Calculated properties

| formula | symmetry | theory | n-type DOS effective mass [m_e] | electron effective density of states (Nc) at 300 K [cm^-3] | ΔE to next CB (same spin) [eV] | ΔE from CBM to opposite-spin CBM [eV] | effective hole mass for density of states calculations [m_e] | effective density of states for holes at T = 300 K [cm^-3] |
|---|---|---|---|---|---|---|---|---|
| orthorhombic CeGdAl2O6 | Imm2, No. 44 | r2SCAN+U | 35 | 5.1e+21 | 0.00 | 0.16 | 24 | 2.9e+21 |